First-principles data

| Formula | Space group | Method | Remark | Harmonic formation enthalpy at 298 K [eV per atom] |
|---|---|---|---|---|
| niobium subcarbide | Pnma | r2SCAN+rVV10//rev-vdW-DF2 | not checked against measurements | -0.621 |